{"formula": "gaseous [InMe2F]2", "xc": "PBE0-D3(BJ)", "distance from the central In to the ligand C atom [Å]": 2.131, "distance from the central In to the ligand F atom [Å]": 2.156, "partial charge on the central In from IAO population analysis [e]": 1.18, "central-atom In charge from Bader charge analysis [e]": 1.49, "separation of the two central atoms [Å]": 3.379}
{"formula": "delta-TaN", "sg": "#225", "case": "at the r2SCAN equilibrium geometry", "xc": "LAK", "remark": "the lattice has imaginary phonons at 295 K in one or more functionals", "vF (Fermi-surface average) [×10⁵ m/s]": 11.5}
{"formula": "bare TiN(100)", "case": "reaction MoOF4 → MoOF3* + F* at a full inhibitor layer of acetic acid (bound by AcOH → C2H3O2* + ½ H2; 5.6 per nm²), less one molecule per cell,, 1.78 nm² cell, gas at 10 Pa", "xc": "transition-state theory on optB88-vdW//r2SCAN+rVV10", "remark": "not checked against measurements; the product can fall back, so it assumes a further step that takes 1 s; with estimated vibrations", "log₁₀ of the net reaction rate per surface site (s⁻¹) at 250 °C, side reactions ignored": -5.7, "log₁₀ of the net reaction rate per surface site (s⁻¹) at 400 °C, side reactions ignored": -4.3, "log₁₀ of the net reaction rate per surface site (s⁻¹) at 550 °C, side reactions ignored": -3.5}
{"formula": "gas-phase reaction CrO2(OiPr)2 → CrO2(OH)(OiPr) + propene", "xc": "transition-state theory on ωB97M(2)//PBE0-D3(BJ)", "remark": "not checked against measurements", "log10 of the high-pressure-limit rate constant in s⁻¹ at 200 °C": -11.0, "log10 of the high-pressure-limit rate constant in s⁻¹ at 300 °C": -6.6, "log10 of the high-pressure-limit rate constant in s⁻¹ at 400 °C": -3.6}
{"formula": "nitrogen incorporated in place of oxygen in the amorphous InGaZnO4 network", "case": "where the host O had bonds of 1.96 Å to Zn and 2.03 and 2.08 Å to In, Fermi level at the bottom of the conduction band, with respect to 1/2 N2 and 1/2 O2", "xc": "HISS", "remark": "a learned potential made the glass; not checked against measurements, and a related check on crystals missed; a single hole may be bound too weakly; one site in one model", "energy required to form the defect in charge state 0 [eV]": 4.44}
{"formula": "H-passivated Si(100)-2×1 with each dimer atom bonded to one H", "case": "Mo(CO)6 adsorbed, 1.18 nm² of surface per supercell", "xc": "rev-vdW-DF2//r2SCAN+rVV10", "remark": "not checked against measurements", "molecular ΔE_ads (negative for binding) [eV]": -0.36}
{"formula": "amorphous InGaZnO_x (In/Ga/Zn molar ratio 4/2/3)", "case": "O atom (bonded to 3 In; to 4 In without the defect; 2.96 Å from the defect) at an O vacancy holding one H (charge +1; as H on metal; the missing O was bonded to 3 In; nearest metals In at 2.0 Å, In at 2.5 Å, Zn at 2.8 Å, In at 2.9 Å and In at 3.3 Å)", "xc": "HSE06 on r2SCAN geometries", "remark": "such values missed their lab check; a learned potential made the glass", "¹⁷O NMR quadrupolar coupling parameter C_Q [MHz]": -3.28}
{"formula": "N on O's site in amorphous In-Zn oxide (In:Zn = 1:3)", "case": "at an O site originally bonded to Zn at 1.96 Å, Zn at 1.96 Å, Zn at 1.99 Å, In at 2.18 Å", "xc": "DFT (r2SCAN)", "remark": "a learned potential made the glass; not checked against measurements, and a related check on crystals missed; the RPA puts such levels lower in energy; one site in one model; may include the glass's own relaxation; in a larger cell the conduction band may take its electrons", "(+/−) CTL below the CBM [eV]": 0.41}
{"formula": "gas-phase reaction RuCp(allyl)(CO) + H2 → RuCpH(CO) + propene", "xc": "ωB97M-V//PBE0-D3(BJ)", "remark": "not checked against measurements; oxidative addition wasn't searched", "ΔH‡ (298 K), one step, relative to separated reactants [kJ mol⁻¹]": 190.6, "Δ‡G (one step, 298 K, 1 bar, from separated reactants) [kJ mol⁻¹]": 221, "Δ‡G (one step, 500 K, 1 bar, from separated reactants) [kJ mol⁻¹]": 243, "Δ‡G (one step, 700 K, 1 bar, from separated reactants) [kJ mol⁻¹]": 266}
{"formula": "SiO2 on the polar faces of 4H-SiC", "case": "O atom (bonded to 2 Si at 1.60 to 1.61 Å with an angle of 144°; 5.6 Å into the amorphous SiO2 from the interface at the Si face (0001) of 4H-SiC) in a stack", "xc": "HSE06 ΔSCF", "remark": "atoms' shifts narrowly missed their lab check; one small model of the interface", "O 1s BE shift (reference: mean peak position inside the amorphous SiO2 film) [eV]": 0.01}
{"formula": "Σ17 (410)[001] symmetric tilt grain boundary in CsCl-type RhAl", "xc": "DFT (r2SCAN)", "closest Al-Al approach [Å]": 2.66, "closest Al-Rh approach [Å]": 2.43, "closest Rh-Rh approach [Å]": 2.56}
{"formula": "amorphous InGaZnO_x (In/Ga/Zn molar ratio 1/2/1)", "case": "Ga atom (bonded to 4 O and 1 H; to 5 O without the defect; 1.86 Å from the defect) at interstitial H (charge -1; as H on metal; nearest metals Zn at 1.7 Å, Ga at 1.9 Å, Zn at 2.6 Å, Ga at 2.9 Å and In at 3.0 Å)", "xc": "LAK on r2SCAN geometries", "remark": "such values missed their lab check; a learned potential made the glass; usually not the lowest form at this charge; includes a lasting rearrangement of the glass", "C_Q (e²qQ/h) of ⁷¹Ga [MHz]": 19.7}